{"compound": "Mg3SrSi2", "space_group": "C2/m, monoclinic", "system": "at 300 K", "method": "DFT (r2SCAN)", "phonon frequency at which cumulative κ_lat reaches 50% of the total [cm-1]": 50, "phonon frequency at which cumulative κ_lat reaches 90% of the total [cm-1]": 157}
{"compound": "GaLaOS2", "space_group": "Pbcm, orthorhombic", "system": "at 300 K", "method": "DFT (r2SCAN)", "phonon frequency at which cumulative κ_lat reaches 50% of the total [cm-1]": 53, "phonon frequency at which cumulative κ_lat reaches 90% of the total [cm-1]": 323}
{"compound": "lutetium scandate (LuScO3)", "space_group": "P63cm, hexagonal", "system": "at 600 K", "method": "DFT (r2SCAN)", "phonon frequency at which cumulative κ_lat reaches 50% of the total [cm-1]": 54, "phonon frequency at which cumulative κ_lat reaches 90% of the total [cm-1]": 227}
{"compound": "In2O3", "space_group": "Pbcn", "system": "at 600 K", "method": "DFT (r2SCAN)", "phonon frequency at which cumulative κ_lat reaches 50% of the total [cm-1]": 63, "phonon frequency at which cumulative κ_lat reaches 90% of the total [cm-1]": 169}